Al4InBP6 (P3m1, No. 156) | PBEsol | calculated smallest direct gap: 0.306 eV
Sb2Se (P4/nmm, No. 129) | LDA (remark: without LO-TO splitting) | highest zone-center phonon frequency: 156 cm-1